First-principles data

[DFT (r2SCAN)] amorphous InGaZnO4 with a low mass density of 4.75 g cm⁻³, O atom (bonded to 1 In, 1 Ga and 2 Zn; 3.73 Å from the defect) at an O vacancy holding two H (charge +2; as one H on metal and a hydroxyl; the missing O was bonded to 2 In and 1 Zn; nearest metals In at 2.0 Å, Zn at 2.5 Å, Zn at 2.8 Å, Zn at 3.7 Å and Ga at 4.0 Å) (remark: not checked against measurements; a learned potential made the glass; includes a lasting rearrangement of the glass; without the cell's charged background, about 0.2 eV higher per unit of positive charge; with the core hole its sign may differ): initial-state oxygen 1s core-electron binding energy minus its mean value in the film without defects = 0.57 eV, initial-state O 1s core-level shift (CLS) from the same atom's binding energy in the pristine structure = 0.15 eV